Calculated properties

r²SCAN gives an In atom (bonded to 5 O; 3.87 Å from the defect) at an O vacancy (charge 0; the missing O was bonded to 2 In and 1 Ga; nearest metals In at 1.5 Å, In at 2.0 Å, Ga at 2.9 Å, Ga at 3.2 Å and In at 3.2 Å) in underdense amorphous InGaZnO$_4$ of density 5.53 g/cm³ (remark: such values missed their lab check, which had only other elements; a learned potential made the glass) a ¹¹⁵In NQCC (C_Q) of -229 MHz and an asymmetry η$_Q$ of the quadrupole coupling tensor of 0.60.